Computed values

compound  symmetry  system  expt.  method  remark  result
tetragonal Au2LiSbS4  I-4, no. 82  -  -  SOGGA11  -  ΔH_f 0.0 eV per atom
orthorhombic SiO2  Pnma, no. 62  -  SiO2 (amorphous, fused silica): band gap = 9.0 eV (298 K)  DFT-HSE06  -  calculated energy gap 8.1 eV
tetragonal CuZrBa  P4/nmm, no. 129  -  -  DFT-r2SCAN  doubtful: two programs disagree under PBEsol  c lattice constant 7.365 angstrom
Zr2Se  P-3m1  on the lattice of Zr2S  -  DFT (LDA)  -  electronic DOS in a window of about ±0.2 eV centered on the Fermi energy 0.469 states/eV per atom; average v_F 3.758 10⁵ m/s
tetragonal SnPt6Nb  P4/mmm, no. 123  -  -  MACE-MPA-0 (machine-learned potential)  -  ΔH_f -0.5 eV per atom
orthorhombic In3P2As  C222, no. 21  -  -  PET-OMAD-S+D3(BJ) (machine-learned potential)  -  mean atomic volume 26 A^3/atom
InGa3P2Sb2  C2  -  -  DFT-PBEsol  -  electron effective mass 0.04 m0
trigonal Zn2Hg4S3Se3  P3m1, no. 156  -  -  DFT-HSE06  -  ΔH_f -0.5 eV per atom
cubic perovskite YbCsCl3  -  -  -  DFT-r2SCAN  without LO-TO splitting  top zone-centre optical mode 236 1/cm
tetragonal WTaTi2N2  P4mm, no. 99  -  -  PET-MAD-S 1.6 (machine-learned potential)  without LO-TO splitting  top zone-centre optical mode 557 1/cm
RuSi  Cmcm  on the lattice of PtSi  -  DFT-PBEsol  -  electronic DOS in a window of about ±0.2 eV centered on the Fermi energy 0.982 states/eV per atom; average v_F 3.817 10⁵ m/s; Drude plasma energy ħω_p averaged over directions 5.705 eV; orientation-averaged ρλ product 7.408 10⁻¹⁶ Ω m²
trigonal NbTiZr2N4  P3m1, no. 156  -  -  RPA@r2SCAN  -  ΔH_f -1.6 eV per atom